| Compound | System | Theory | Remark | Effective correlation energy U [eV] |
|---|---|---|---|---|
| interstitial O in amorphous InGaZnO4 of low density (4.75 g/cm³) | at a site where it rests at charge 0 as a peroxide ion, with O bonded to Ga at 1.91 Å, Zn at 2.03 Å, and O bonded to Ga at 1.89 Å, Zn at 2.20 Å | HISS | a learned potential made the glass; not checked against measurements, and a related check on crystals missed; a single hole may be bound too weakly; one site in one model; a lower form of another sort isn't counted | -1.24 |